{"compound": "Sn2Ge3Te5", "space_group": "#71", "method": "hybrid DFT (HSE06)", "remark": "doubtful: it includes the strain energy of another functional's geometry", "ΔE_f [eV atom⁻¹]": -0.11}